DFT results

Q: What does r2SCAN + spin-orbit coupling give for PdH2Br6 (C2/c)?
A: The valence-band spin-splitting energy is 0.00 meV, the k-linear spin-splitting coefficient of the valence band is 0.00 eV Å, the conduction-electron spin splitting is 0.00 meV and the conduction band spin splitting parameter α_c is 0.00 eV Å.

Task: estimate the HSE06 result for monoclinic RbSrMnBr5 (C2/c, #15).
Answer: calculated smallest direct gap 4.96 eV

Q: What does r2SCAN + spin-orbit coupling give for NH4BPO4F (P213)?
A: The valence-band spin-splitting energy is 5 meV and the conduction-electron spin splitting is 0.00 meV.

Q: What does HSE06 give for triclinic AuNp(PO4)2 (P-1, #2)?
A: The calculated smallest direct gap is 1.41 eV.

Q: What does r2SCAN+U give for Ba4NiO6 (R-3c)?
A: The magnetic moment per atom is 0.00 μB/atom.

Q: What does r2SCAN+U give for Sr2YCu3O6 (P4/mmm)?
A: The E above hull is 33 meV/atom and the density is 5.52 g/cm³.

Task: estimate the r2SCAN+rVV10 result for monoclinic As2TeSe2 (C2/m, #12).
Answer: b-axis electron effective mass 0.10 m_e, electron effective mass at 6° from the normal to the ab plane 0.20 m_e and m_e* at 6° from a 4.8 m_e

Q: What does r2SCAN+U give for brandtite Ca2Mn(AsO4)2·2H2O?
A: The main component V_zz of the EFG tensor at Ca is 2.04 ×10²¹ V/m², the electric field gradient asymmetry η at the calcium nucleus is 0.77, the absolute value of eQV_zz/h at the calcium nucleus is 2.02 MHz, the highest NQR transition frequency for Ca is 0.405 MHz, the main component V_zz of the EFG tensor at Mn is 3.03 ×10²¹ V/m² and the electric field gradient asymmetry η at the manganese nucleus is 0.46.

Q: What does r²SCAN give for monoclinic La8CoRh2 (C2/m, #12)?
A: The elastic modulus c46 is -0.6 GPa.

Q: What does r2SCAN+rVV10 give for orthorhombic BaGa2Te4 (Cccm, #66)?
A: The K_0 is 25 GPa.

Q: What does r²SCAN give for alpha-Rb2Al2O(BO3)2?
A: The ΔE_f is -2.81 eV/atom.

Task: estimate the r²SCAN result for orthorhombic La2YSn7 (Cmmm, #65).
Answer: smallest tin–tin separation d_min 2.91 Å, Y–Sn nearest-neighbor distance 3.16 Å and La–Sn nearest-neighbor distance 3.31 Å